1. a shorted capacitor of polar (Pca21) ZrO2 (001) between W(110) electrodes, 8 cation planes thick, bcc W strained to fit the film, abrupt single-domain model, polarization counted from cubic fluorite, with 1/2 O removed and 1/2 F added for each outermost cation at its top interface: r2SCAN+rVV10 (remark: not checked against measurements) interface-averaged electron Schottky barrier in the up-polarized state minus that in the down-polarized state -0.10 eV, [E(P↑) − E(P↓)]/A -0.08 J/m², VTE at which both polarities are equally favorable in energy (first-order estimate) 0.07 V
2. PbZr0.5Ti0.5O3(001) thin-film capacitor (polar tetragonal P4mm phase) with Rh-terminated RhAl(001) electrodes at zero bias (short circuit), 16 cation planes thick, ending in (Zr,Ti)O2 below and PbO above, ordered alloy, CsCl-type RhAl strained to fit the film, abrupt single-domain model: TASK on r2SCAN+rVV10 geometries (remark: not checked against measurements; the electrode is strained by up to 5.2%; a band edge is near the Fermi level in r2SCAN+rVV10, so carriers may spill into the film) interface-averaged electron Schottky barrier in the up-polarized state minus that in the down-polarized state 0.54 eV
3. a shorted capacitor of polar (Pca21) Hf0.5Zr0.5O2 (001) between RuAl(110) electrodes, 8 cation planes thick, ordered alloy, CsCl-type RuAl strained to fit the film, abrupt single-domain model, polarization counted from cubic fluorite, with 1/2 N added for each outermost cation at its top interface: PBEsol on r2SCAN+rVV10 geometries (remark: not checked against measurements) interface-averaged electron Schottky barrier in the up-polarized state minus that in the down-polarized state -0.17 eV, [E(P↑) − E(P↓)]/A -0.33 J/m²
4. a shorted capacitor of wurtzite Al0.67Sc0.33N (0001) on Pt(111) and under W(110), 8 cation planes thick, ordered alloy with zigzag chains of the rarer cation, fcc Pt and bcc W strained to fit the film, abrupt single-domain model: PBEsol on r2SCAN+rVV10 geometries (remark: not checked against measurements; an electrode reconstructed) interface-averaged electron Schottky barrier in the up-polarized state minus that in the down-polarized state -0.01 eV, [E(P↑) − E(P↓)]/A 1.85 J/m²